First-principles data

zinc-blende GaAs in F-43m, O on As's site next to interstitial H, charge +2, Cs symmetry, local vibrational mode: the highest of 5, mainly a stretch of O-H / PBEsol at r2SCAN's lattice / harmonic wavenumber for a supercell of 64 lattice sites with single-k-point sampling: 3443 cm⁻¹
4H-SiC in P63mc, pair made of boron on the silicon site and scandium on the silicon site (B_Si–Sc_Si), 4H polytype, charge -1, Cs symmetry, local vibrational mode: the 3rd highest of 4, in a phonon gap / r²SCAN (remark: its lab check passed, but had no case like this) / harmonic vibrational wavenumber: 695 cm⁻¹ / ω_harm (defect B: ¹¹B → ¹⁰B): 702 cm⁻¹
ZnO (space group P63mc) with 1.39% Sc occupancy of the Zn sites (5.9×10²⁰ Sc atoms per cm³), neutral dopants in a periodic supercell, undoped r2SCAN lattice parameters, without SOC / r²SCAN (remark: not checked against measurements) / ε_F − ε_c for the undoped host with a jellium background at matched electron concentration: 0.872 eV
I atom transfer from adsorbed SiBrI to the Si-terminated Mo5Si3(110) surface, leaving SiBr* / harmonic transition-state theory on RPBE//rev-vdW-DF2 / base-10 logarithm of the forward reaction rate constant in s⁻¹ at 200 °C: 9.0 / base-10 logarithm of the forward reaction rate constant in s⁻¹ at 300 °C: 9.6 / base-10 logarithm of the forward reaction rate constant in s⁻¹ at 400 °C: 10.0 / log10 of the reverse rate constant in s⁻¹ at 300 °C, per site at unit coverages: 4.8
wurtzite GaN in P63mc, Ca on Ga's site next to Fe on Ga's site, charge -1, spin 5/2, about Cs symmetry, nucleus: Ca with 4 N at 2.22 to 2.24 Å, part of the defect, 3.17 Å from the atom with the most spin / HSE06 (remark: the isotropic part lacks core polarization) / Ca-43 hyperfine principal value with the smallest modulus: -0.26 MHz / principal ⁴³Ca hyperfine coupling of middle magnitude: -0.49 MHz / largest principal ⁴³Ca hyperfine interaction constant by absolute value: -0.89 MHz
amorphous HfO2 after 10.0 per nm² O-to-2 F replacements on the bare surface, recoil ejection of HfF from the surface, HfF (bridging ligands included) given a 18.36 eV kick normal to and out of the surface, 3 Hf-O, 2 Hf-F and 1 F-Hf bonds to the surface, Hf lying 3.39 Å below the top atom, 1.19 nm² lateral cell, 0 K, one MD run, desorbing fragment = kicked atoms with retained ligands, minus any that broke loose / r2SCAN molecular dynamics (remark: may be off, as the trajectory didn't conserve energy well; a learned potential made the glass) / upward displacement of the departing fragment at t = 330.32 fs: 6.50 Å / upward displacement of the departing fragment at t = 363.22 fs: 7.00 Å
amorphous indium gallium oxide with an atomic In:Ga ratio of 1:2, Ga atom (bonded to 4 O; 2.76 Å from the defect) at interstitial H (charge -1; as a hydroxyl; nearest metals Ga at 2.4 Å, Ga at 2.5 Å, Ga at 2.8 Å, In at 2.9 Å and In at 3.2 Å) / r²SCAN (remark: not checked against measurements; a learned potential made the glass; metals trap two of the electrons, and in HSE06 such forms are almost never as stable as charge +1; includes a lasting rearrangement of the glass; without the cell's charged background, about 0.2 eV higher per unit of positive charge; with the core hole its sign may differ) / Ga 1s XPS binding energy shift (initial-state approximation) referenced to the mean of all Ga sites in the defect-free film: -0.20 eV / defect-induced initial-state shift in the Ga 1s binding energy of the same atom: -0.01 eV
α-NbO2, fluorine on the oxygen site (F_O), occupying the 16f lattice site, whose first shell has 3 niobium atoms at 2.08 Å on average, under growth best suited to forming it, with element-referenced chemical potentials of -4.08 eV (fluorine) and -3.82 eV (oxygen) / r2SCAN with HSE06 band edges (remark: a lower state may be missing; not checked against measurements) / E_form at the VBM (q = +1): -0.66 eV / defect formation energy at mid-gap: 0.09 eV
reaction Mo(CH2CHCH2)Cp(CO)2* → MoCp(CO)2* + CH2CHCH2* on Mo(110) precovered with 11.4 O per nm², supercell area of 1.75 nm² / rev-vdW-DF2 (remark: this method missed its lab check on clean surfaces' barriers; the layer rearranges into a higher form than its reference, and a lower one may exist; the layer has a lower arrangement that the search missed) / energy barrier for the surface reaction from the adsorbed initial state: 0.31 eV
a-InGaZnO (In:Ga:Zn = 2:3:1), Ga atom (with a share of the trapped electrons; neighbours O at 1.94, 1.97 and 2.03 Å; nearest metal In at 2.80 Å; 4.64 Å from the defect) at interstitial H (charge -1; as a hydroxyl; nearest metals Zn at 2.4 Å, Zn at 2.5 Å, In at 2.6 Å, Ga at 2.9 Å and Ga at 3.3 Å) / LAK on r2SCAN geometries (remark: such values missed their lab check; a learned potential made the glass; metals trap two of the electrons, and in HSE06 such forms are almost never as stable as charge +1; includes a lasting rearrangement of the glass) / ⁷¹Ga quadrupole coupling C_Q (eQV_zz/h): -19.5 MHz / electric field gradient asymmetry parameter: 0.75
interstitial Cl in amorphous In-Ga-Zn-O with an In:Ga:Zn atomic ratio of 5:1:3, at a site where it rests at charge -1 as a chloride ion, with Cl bonded to Zn at 2.32 Å, In at 2.64 Å, Zn at 2.69 Å, Zn at 2.76 Å, Fermi level at the conduction band minimum, against ½Cl2 / DD-PBE0 (remark: a learned potential made the glass; not checked against measurements; one site in one model; includes a lasting rearrangement of the glass) / formation energy in charge state -1: -1.47 eV
atomic H adsorbed on Si-terminated tetragonal WSi2(112) precovered with 4.8 F per nm², 1.24 nm² cell / rev-vdW-DF2 / q_Bader(ads): -0.28 e / adsorbate-induced work function change: -0.04 eV / top harmonic vibrational frequency of the adsorbed species: 1840 cm⁻¹